Calculated properties

When the (001) surface of Pd8GaGe2 (Immm) (5.8 Å film) is calculated with MS1 (remark: doubtful: it includes the strain energy of another functional's geometry), the specific surface energy is 1.46 J/m^2.
We ran DFT (r2SCAN) on the (11-20) surface of Ca2SnTe3 (P-3m1) (4.5 Å film) and found that its specific surface energy is 0.37 J/m^2.
We ran DFT (PBEsol) on the (110) surface of orthorhombic MnCoO4 (#74) (8.0 Å slab) (remark: doubtful) and found that its IP is 5.89 eV.
When tetragonal K3In2Br5 (#139) is calculated with DFT (PBEsol), the conduction-band effective mass is 0.32 m0.
When the (10-10) surface of UCuGa (P63/mmc) (15.8 Å film) is calculated with DFT (LDA), the specific surface energy is 1.80 J/m^2.
When tetragonal MgY2Sc (#123) is calculated with PET-MAD-S 1.6 (machine-learned potential), the lowest zone-center optical phonon frequency (negative if imaginary) is 87.49 cm⁻¹.
We ran MS1 on a neutral Se-on-Sb antisite (Se_Sb) in a sheet of Bi4Sb2SeTe8 (30 atoms per supercell, pure elements as reference) (remark: doubtful: it includes the strain energy of another functional's geometry) and found that its ΔE_f is 1.09 eV.
We ran DFT (r2SCAN) on the (110) surface of orthorhombic ordered Ba0.5Ca1.5Ge (#26) (8.6 Å slab) and found that its electron affinity χ is 2.01 eV.